Computed values

rev-vdW-DF2//r2SCAN+rVV10 gives the reaction O-Co(C5H5)* + iPrOH → O-Co(OiPr)* + CpH (co-reactant's ligand exchange; following O-H* + CoCp2 → O-Co(C5H5)* + CpH; the grafted Co is bonded to one O and one OH of the surface) on α-cristobalite SiO2(101) with 4.9 single silanols per nm² (1.63 nm² cell) (remark: r2SCAN+rVV10 missed its lab check on barriers; a second program differs on some of this step's energies; the reference surface isn't in its lowest form; the reference surface relaxed to a lower form) a transition-state energy (relative to the separated reactants) of 0.16 eV and a reverse barrier (from an intermediate) of 0.72 eV.